rev-vdW-DF2 gives the dissociation of adsorbed SiH2 into adsorbed SiH and H on Si/Ti-terminated C54 TiSi2(131) (a < b < c setting) (remark: not checked against measurements) a reaction energy with each species adsorbed separately of 0.02 eV. optB88-vdW//r²SCAN+rVV10 predicts that the reaction HfCp(NMe2)3 → C11H22HfN3* + H* (by C-H scission; HfCp(NMe2)3 = (cyclopentadienyl)tris(dimethylamido)hafnium) at a full inhibitor layer of ethanol (bound by EtOH → C2H5O* + ½ H2; 4.7 per nm²) on bare Cu(111) (1.48 nm² cell) (remark: not checked against measurements; a product has no bond to the surface, and might desorb; the inhibitors move aside, over an unknown barrier) has a final-state energy with products adsorbed, relative to reactants at infinite separation of 0.42 eV.